Calculations on Nb5Ir (Cmmm) with Ziman's formula (on r2SCAN's electron-phonon coupling, with PBEsol's spin-orbit correction) yield a (1/ρ)(dρ/dT) of the phonon-limited resistivity at 300 K in r2SCAN with any SOC correction of 0.374 % per K. Calculations on the cubic AlF3(210) surface with r²SCAN yield a surface energy per unit area of 0.98 J/m2. With r²SCAN, we obtain for HfZr2C2 (C2/c) a density ρ of 8.26 g/cc, an energy above the lowest-energy combination of other phases of 54 meV per atom, a cohesive energy Ec of 7.45 eV per atom and a density of states at the Fermi energy of 0.45 per eV per atom. Calculations on OsSn (P213) with r²SCAN yield a max. principal κL (300 K, BTE, r2SCAN) of 3.41 W/mK and a ratio of polycrystalline to single-crystal lattice thermal conductivity for 50 nm grains at 300 K in r2SCAN of 63.4 %. With r²SCAN, we obtain for NaCu2Te2 (P-3m1) (wavelength: 633, thickness: 10) a 633 nm reflectivity contrast between light polarizations of 11 points. Calculations on YMoN2 (Pnma) with r²SCAN yield a phonon mean free path at which the normalized cumulative κL reaches 0.5 (BTE with r2SCAN, T = 300 K) of 61.1 nm and a Γ_4ph/Γ_total of heat-carrying phonons at 300 K (r2SCAN, BTE) of 2.0 %. With r²SCAN, we obtain for the Cu8SiS6(100) surface (Pmn21) a surface energy per unit area of 0.33 J/m2. With r2SCAN+rVV10, we obtain for MgZr5N6 (P-3m1) a spectral width of the transparent region above the lowest plasmon frequency of 0.29 eV, a width of the spectral range with hyperbolic behavior of 0.37 eV, a CIE 1976 a,b chroma of 73, a L* value of 94, a color coordinate a* of -14 and a colour coordinate b* of 72. Calculations on Nb2Te2Se (P21/m) with Eliashberg theory (on r2SCAN's linear response, with PBEsol's spin-orbit correction) yield an electronic heat capacity coefficient calculated with r2SCAN, after any correction for spin-orbit interaction of 10.61 mJ/(mol K²), a r2SCAN superconducting critical temperature from the anisotropic Eliashberg equations with any spin–orbit coupling (SOC) correction applied of 5.1 K, a r2SCAN e-ph coupling parameter λ (incl. SOC correction, if any) of 0.83, a r2SCAN-based isotropic Migdal–Eliashberg critical temperature corrected for spin-orbit interaction where applicable of 4.5 K, a relative spread of the superconducting gap over the Fermi surface (r2SCAN, with any SOC correction) of 69 % and a r2SCAN London penetration depth λL in the clean limit, including any SOC correction of 165 nm. With r²SCAN, we obtain for LaMnSbO6 (Pna21) an average volume per atom of 12.1 Å^3/atom. Calculations on ScTi2N2 (Immm) with r2SCAN, for the best-conducting or the mean polarisation (remark: above a zero of ε1 at 1.18 eV that is too damped to count) yield a lowest plasmon resonance energy (max-conductivity or avg. polarization) of 6.16 eV. With r²SCAN, we obtain for ordered AgIn0.5Ga0.5O2 (P-3m1) a density ρ of 7.23 g/cc, an energy above the lowest-energy combination of other phases of 49 meV per atom and a cohesive energy Ec of 4.08 eV per atom. With HSE06, we obtain for SrSn3O4 (P-62c) an average volume per atom of 18.2 Å^3/atom. With r²SCAN, we obtain for Au2ZnAl2 (Pmmn) a bulk elastic modulus of 117 GPa. Calculations on the HgCl2(100) surface (Pnma) with r2SCAN+rVV10 yield a surface energy per unit area of 0.19 J/m2. Calculations on the (21-3) surface of MgAg3Al (P21/c) with r²SCAN yield a vacuum work function of 4.22 eV.